| compound | method | remark | electronic dielectric constant | static dielectric constant |
|---|---|---|---|---|
| amorphous B32Ge23Zr23Si22 oxide | r²SCAN+rVV10 | a learned potential made the glass | 2.83 | 7.38 |
| glassy SiO₂–B₂O₃ (96.9 mol% SiO₂, 3.1 mol% B₂O₃) | r²SCAN+rVV10 | a learned potential made the glass | 2.14 | 3.75 |
| glassy (B₂O₃)₀.₄₄₄(Al₂O₃)₀.₁₄₃(MgO)₀.₂₈₆(SiO₂)₀.₁₂₇ | r²SCAN+rVV10 | a learned potential made the glass | 2.42 | 5.73 |
| glassy Si₀.₉₄Al₀.₀₆O₁.₆₁N₀.₂₄ | r²SCAN+rVV10 | a learned potential made the glass | 2.42 | 4.61 |
| glassy (SiO₂)₀.₆₆₇(B₂O₃)₀.₃(K₂O)₀.₀₃₃ | r²SCAN+rVV10 | a learned potential made the glass; the cells have voids | 2.16 | 4.02 |
| amorphous Y39Hf38La23 oxynitride with 45% N | r²SCAN+rVV10 | a learned potential made the glass | 5.29 | 23.1 |
| glassy (Al₂O₃)₀.₄₃₉(ZrO₂)₀.₅₆₁ | r²SCAN+rVV10 | a learned potential made the glass | 3.64 | 14.5 |
| glassy Ge₂₉Sb₂₀Se₅₁ (at.%) | r²SCAN+rVV10 | a learned potential made the glass | 11.7 | 24.8 |